Computed values

Task: estimate the LAK on r²SCAN geometries result for an O atom (bonded to 1 In and 3 Zn; 3.28 Å from the defect) at an O vacancy (charge 0; the missing O was bonded to 1 Ga and 3 Zn; nearest metals Zn at 1.4 Å, Zn at 1.6 Å, Zn at 2.0 Å, Ga at 2.5 Å and Zn at 2.9 Å) in In-Ga-Zn oxide (amorphous, 1:3:6 metal atomic ratio) (remark: such values missed their lab check; a learned potential made the glass).
Answer: ¹⁷O QCC (C_Q) 1.93 MHz

Q: What does transition-state theory with Eckart tunneling on PW6B95-D3(BJ)//ωB97X-D3(BJ) give for the gas-phase reaction HfCp2Cl2 + Si(O)(OSiH3)2 → Hf(OSi(OSiH3)2(cyclo[CHCHCHCHCH]))CpCl2 (second reactant: a molecular model of a silanone, which is an Si=O; surface modeled: silica) (remark: not checked against measurements)?
A: The log10 k at 100 °C (high-pressure limit, k in cm³ molecule⁻¹ s⁻¹) is -23.8, the log10 k at 200 °C (high-pressure limit, k in cm³ molecule⁻¹ s⁻¹) is -22.2, the log10 k at 300 °C (high-pressure limit, k in cm³ molecule⁻¹ s⁻¹) is -21.2 and the log10 k at 400 °C (high-pressure limit, k in cm³ molecule⁻¹ s⁻¹) is -20.4.

Task: estimate the transition-state theory on optB88-vdW//r²SCAN+rVV10 (no better than guessing on published processes) result for the initial uptake of bis(ethylcyclopentadienyl)ruthenium after the inhibitor butylphosphonic acid (100 Pa; a layer with a one-molecule gap in each cell wherever it stays) on bare Ru(0001) vs. hydroxylated monoclinic ZrO$_2$($\bar{1}$11) (4.5 bridging OH nm⁻²) (gas-phase precursor at a pressure of 10 Pa) (remark: r2SCAN+rVV10 missed its lab check on sticking probabilities; first steps on ideal surfaces, not a film's selectivity; the limits are for a further step that takes 1 s or no time; this approach missed its lab check on selectivity; uptake on Ru(0001) is rough; uptake on ZrO2 is rough).
Answer: lower limit of log_10[R$_{uptake}$(Ru(0001))/R$_{uptake}$(ZrO$_2$)] at 150 °C -18.1 and log10(uptake rate on Ru(0001) / uptake rate on ZrO$_2$) at 150 °C, upper limit 6.7

Task: estimate the HSE06 at r²SCAN's lattice result for Si on Ga's site next to Si on Ga's site in InGaZnO4 (P2/m) (Ga and Zn ordered in rows, charge +2, Ci but nearly C2h symmetry, local vibrational mode: the 2nd highest of 8) (remark: its lab check passed, but had no case like this).
Answer: mode frequency (harmonic) 928 cm-1

Q: What does transition-state theory on r²SCAN+rVV10 (no better than guessing on published processes) give for the initial uptake of tricarbonyl(trimethylenemethane)ruthenium after the inhibitor (dimethylamino)trimethylsilane (100 Pa; a layer with a one-molecule gap in each cell wherever it stays) on bare Ru(0001) versus 4H-SiC(0001), with one OH on each top Si atom (gas-phase precursor at a pressure of 10 Pa) (remark: this method missed its lab check on sticking probabilities; first steps on ideal surfaces, not a film's selectivity; this approach missed its lab check on selectivity; uptake on Ru(0001) may be too high; uptake on hydroxylated SiC may be too high)?
A: The orders of magnitude in uptake-rate ratio, Ru(0001) over hydroxylated SiC, at 150 °C is 21.2, the orders of magnitude in uptake-rate ratio, Ru(0001) over hydroxylated SiC, at 250 °C is 17.8 and the orders of magnitude in uptake-rate ratio, Ru(0001) over hydroxylated SiC, at 350 °C is 15.6.

Q: What does LAK on r²SCAN+rVV10 geometries give for 2H-WSe$_2$:P (P63/mmc, [P] = 5.0×10²⁰ cm⁻³, 1.56% of Se sites) (ordered uncharged dopants in a bulk layered crystal, r2SCAN+rVV10-optimized lattice of the undoped material, spin-orbit effects ignored) (remark: the same calculation in HSE06 missed its lab check)?
A: The calculated ΔE$_g$ (undoped host, same hole density, jellium background) is 0.001 eV.

Task: estimate the ωB97M-V//ωB97X-D3(BJ) result for SH⁻ formation from gaseous Ge(SH)$_4$ by electron-induced ion-pair dissociation, leaving Ge(SH)$_3$⁺ (remark: not checked against measurements).
Answer: minimum energy thermochemically required for the reaction at 0 K 7.80 eV

Task: estimate the B3LYP-D4/C-PCM result for the second transition state in the aqueous cleavage of the Si-N bond of Si(OH)3-N(SiH3)2 (a cluster model of silicon nitride) by F⁻ (3 further explicit waters, etchant at 1 mol/L, associative path; at this point: H transfer).
Answer: internuclear distance of the scissile Si–N bond to the leaving group 1.983 angstrom and magnitude of the imaginary frequency ν‡ 721 cm-1

Task: estimate the LAK on r²SCAN geometries result for an O atom (bonded to 2 In and 2 Zn; 2.52 Å from the defect) at an O vacancy (charge 0; the missing O was bonded to 2 In and 2 Zn; nearest metals In at 1.6 Å, Zn at 1.8 Å, Zn at 2.1 Å, In at 2.3 Å and Ga at 3.7 Å) in In-Ga-Zn oxide (amorphous, 5:1:6 metal atomic ratio) (remark: such values missed their lab check; a learned potential made the glass).
Answer: ¹⁷O QCC (C_Q) -2.28 MHz

Task: estimate the HSE result for interstitial silicon within the layer of free-standing single-layer 2H-MoS$_2$ (remark: the same atoms are lower as another defect; such values missed their lab check).
Answer: trap level E$_t$ − E$_v$ (+/0) 0.31 eV, trap depth E$_c$ − E$_t$ (+/0) 1.91 eV, vacuum-aligned ε(+1/0) -6.07 eV, trap level E$_t$ − E$_v$ (0/-) 2.23 eV, trap depth E$_c$ − E$_t$ (0/-) -0.01 eV and vacuum-aligned ε(0/-1) -4.15 eV

Q: What does HSE06 ΔSCF on r²SCAN geometries give for an In atom (neighbours O at 2.10, 2.12, 2.20, 2.21, 2.24 and 2.35 Å; nearest metal In at 3.14 Å; 2.74 Å from the defect) at interstitial H (charge +1; as a hydroxyl; nearest metals In at 2.5 Å, Ga at 2.7 Å, In at 2.7 Å, In at 2.9 Å and Ga at 2.9 Å) in In-Ga-Zn oxide (amorphous, 2:1:2 metal atomic ratio) (remark: not checked against measurements; a learned potential made the glass; without the cell's charged background, about 0.2 eV higher per unit of positive charge)?
A: The XPS chemical shift ΔE$_b$ of the In 3d level relative to its mean in the defect-free film is 0.19 eV.

Q: What does HSE06 on r²SCAN geometries give for SiGe (F-43m) with Sb on 3.12% of the Ge sites (7.3×10²⁰ cm⁻³) (ordered alloy, periodic array of neutral dopants, at the undoped r2SCAN lattice, no spin-orbit coupling) (remark: this method missed its lab check)?
A: The calculated doped-minus-undoped band gap difference using the host-like band edges is -0.030 eV.

Q: What does RPBE give for oxygen at the Σ9 (114)[1$\bar{1}$0] symmetric tilt grain boundary in fcc rhodium (area per solute atom of 1.23 nm²) (remark: the same calculation in r2SCAN missed its lab check)?
A: The E$_{seg}$ at the most stable segregation site, relative to an interstitial site in bulk Rh (negative if bound) is -1.13 eV.

Task: estimate the rev-vdW-DF2//r²SCAN+rVV10 result for the reaction OH(surface) + 1/2 F2(g) → F(surface) + 1/2 O2(g) + 1/2 H2(g) on m-ZrO$_2$($\bar{1}$11) with 4.5 bridging OH nm⁻², after F substitution of 1.5 OH nm⁻² (in-plane supercell area: 1.33 nm2) (remark: not checked against measurements).
Answer: mean energy of reaction for building up this coverage from zero -0.81 eV

Q: What does HSE give for In at the Hf position in zircon-type HfSiO$_4$ (remark: a lower state may be missing; the host's gap may be too narrow; not checked against measurements)?
A: The trap level E$_t$ − E$_v$ (+/-) is 0.52 eV and the trap depth E$_c$ − E$_t$ (+/-) is 6.70 eV.

Task: estimate the r²SCAN ΔSCF on r²SCAN+rVV10 geometries result for a surface Hf atom (bonded to 6 O, and to O of the adsorbate; 1.1 Å below the adsorbate-free surface's top heavy atom) beside reacted acetic acid (split into C2H3O2 (on Hf) and H (on O)) on (001)-oriented monoclinic HfO$_2$ after surface hydroxylation (7.6 × 10¹⁴ OH/cm² in bridging sites) (coverage 0.95 × 10¹⁴ cm⁻²) (remark: its lab check passed, but had no case like this; other products may be lower; less sure for a transition metal in a compound).
Answer: Hf 4f7/2 relative binding energy (substrate line set to zero) 0.37 eV, initial-state Hf 4f7/2 chemical shift referenced to the substrate signal 0.16 eV and final-state term of ΔE$_B$(Hf 4f7/2) relative to the substrate peak 0.21 eV

Task: estimate the r²SCAN result for monoclinic Hf$_{0.5}$Zr$_{0.5}$O$_2$ (P21/c) alloyed with Ti at 6.25% of the metal sites (epitaxially strained to the (001) plane of the polar phase at 0% biaxial strain, in its own lowest-energy orientation, single Hf$_{15}$Zr$_{15}$Ti$_2$O$_{64}$ SQS) (remark: not checked against measurements).
Answer: total energy difference with respect to the Pca2_1 ferroelectric film -48.7 meV per formula unit

Q: What does HSE06 on r²SCAN geometries give for an In atom (with a share of the trapped electrons; neighbours O at 2.14, 2.19, 2.25 and 2.64 Å; nearest metal Zn at 2.62 Å; 3.21 Å from the defect) at interstitial H (charge -1; as a hydroxyl; nearest metals In at 2.6 Å, In at 2.8 Å, In at 2.9 Å, Ga at 3.0 Å and In at 3.1 Å) in In-Ga-Zn oxide (amorphous, 2:2:1 metal atomic ratio) (remark: such values missed their lab check, which had only other elements; a learned potential made the glass; the structure isn't a minimum in HSE06; metals trap two of the electrons, and in HSE06 such forms are almost never as stable as charge +1; includes a lasting rearrangement of the glass)?
A: The ¹¹⁵In nuclear quadrupole coupling constant (C_Q) is -373 MHz and the asymmetry parameter of the nuclear quadrupole interaction is 0.54.

Task: estimate the r²SCAN+rVV10 result for NH2 adsorbed on Si(100)-(2×1), with one F on each dimer atom (coverage 0.85 per nm², intact) (remark: at best metastable, as a reacted form is lower in r2SCAN+rVV10; a bond of the surface opens; some Bader basins are ill defined).
Answer: q$_{ads}$ (Bader, net) -0.71 e

Q: What does HISS give for Tc at the Si position in zinc-blende SiGe (ordered alloy, total magnetic moment 1 μB for q = 0 and 0 μB for q = -1) (remark: such barriers missed their lab check, and real ones can be far lower)?
A: The ΔE$_b$ for electron capture, q = 0 (classical, from potential energy curves along the configuration coordinate) is 1.29 eV, the Marcus barrier height for electron trapping at the defect with charge 0 is 1.57 eV and the E$_b$ (Marcus), hole capture, q = -1 is 1.68 eV.

Q: What does scalar-relativistic PBE0 give for an isolated pair of neutral B and Kr atoms (lowest electronic state found, relative to the separate atoms) (remark: not checked against measurements)?
A: The pair potential V(r) at r = 0.4 Å is 787.4 eV, the pair potential V(r) at r = 0.45 Å is 571.8 eV, the pair potential V(r) at r = 0.5 Å is 424.6 eV, the pair potential V(r) at r = 0.6 Å is 250.5 eV, the pair potential V(r) at r = 0.7 Å is 158.9 eV and the pair potential V(r) at r = 0.8 Å is 104.4 eV.

Task: estimate the r²SCAN+rVV10 result for one CO molecule in Si$_4$O$_5$N$_2$ in the amorphous state (at the bottleneck of one cell, ring of 7 Si, 1 N and 6 O atoms, centered 2 Å from the nearest atom of the unperturbed glass, shortest contact C–N 2.20 Å) (remark: not checked against measurements; a learned potential made the glass; for the intact gas, which may also react with the glass).
Answer: energy barrier for permeation from the gas phase to the highest saddle point on the most favourable path through the glass 2.41 eV, energy barrier for diffusion along the easiest path through the glass (highest point minus lowest-energy site) 2.60 eV and zero-point energy correction to the permeation barrier 0.07 eV

Q: What does rev-vdW-DF2 give for Ti(NH2)CpCl2 adsorbed on N/Ti-terminated TiN(100)?
A: The d$_{max}$(Ti-Cl) within the adsorbate is 2.59 angstrom and the intra-adsorbate Ti–N bond length is 2.12 angstrom.

Task: estimate the r²SCAN ΔSCF on HSE06 geometries result for an Al atom (bonded to 6 O at 1.91 to 2.01 Å; 1.0 Å into the amorphous Al2O3 from the interface) in a stack of orthorhombic HfO$_2$(100) film on an amorphous Al$_2$O$_3$ substrate (remark: atoms' shifts narrowly missed their lab check; one small model of the interface; the frozen core made Al's shifts 12% off in test molecules).
Answer: ΔE$_B$(Al 2p) referenced to the average line position inside the a-Al$_2$O$_3$ layer 0.32 eV

Q: What does ωB97M-V//ωB97X-D3(BJ) give for the gas-phase dissociative ionization e⁻ + AsMe2(iPr) → AsMe(iPr)⁺ + CH3 + 2 e⁻ (remark: not checked against measurements)?
A: The minimum energy thermochemically required for the reaction at 0 K is 10.10 eV.

Q: What does CCSD(T)//ωB97X-D3(BJ) give for the gas-phase dissociation CH2SH → HSCH + H (parent molecule: sulfanylmethyl radical) (remark: not checked against measurements)?
A: The BDE at 0 K is 3.70 eV.

Q: What does optB86b-vdW on r²SCAN geometries give for Ti at the Si position in WSi$_2$ (I4/mmm) (remark: not checked against measurements; may not be converged with the cell's size)?
A: The E$_{sol}$(Ti), μ_Ti = E$_{bulk}$(Ti), μ_Si = E$_{bulk}$(Si) is 0.84 eV.

Task: estimate the r²SCAN+rVV10 result for Na in an interstitial position in As$_2$Se$_3$ (C2/m).
Answer: sodium Bader net charge at a total defect charge of +1 0.83 e

Q: What does a collision-limit estimate on r²SCAN-D4//PBE0-D3(BJ) with Lindemann falloff give for the gas-phase reaction Al(C2H5)2Br → Al(C2H5)2 + Br (remark: not checked against measurements)?
A: The log k upper limit (base 10, k in s⁻¹) at 300 °C and 100 Pa N$_2$ is -22.8.

Task: estimate the optB88-vdW//rev-vdW-DF2 result for the formation of Al(CH3CH(CH2)CH3)2Cl* and RuCl(CO)3* from Al(CH3CH(CH2)CH3)2* and RuCl2(CO)3* on the Al termination of RuAl(100) (remark: this method puts whole depositions too far uphill).
Answer: reaction energy with each species adsorbed separately -1.11 eV

Task: estimate the GGA-PBEsol result for Al substituting for Sc at the coincidence interface of Al$_3$Sc(111) with Ti-terminated TiN(111) (Γ = 1/0.87 nm⁻² (antisite atoms), 1:4 surface-cell registry, azimuthal rotation 0°, TiN strained -3.4% and -3.4%) (remark: the same calculation in r2SCAN missed its lab check; an idealized interface, with no sites tried inside the TiN; the conductor would break within itself first).
Answer: Rice–Wang ΔW$_{sep}$ per antisite atom (Al$_3$Sc fracture surface, < 0 embrittling) 0.67 eV

Task: estimate the r²SCAN result for GaAs (F-43m) with C on 3.12% of the Ga sites (6.9×10²⁰ cm⁻³) (periodic array of neutral dopants, at the undoped r2SCAN lattice, no spin-orbit coupling) (remark: not checked against measurements).
Answer: calculated band gap E$_g$ of the undoped host 0.926 eV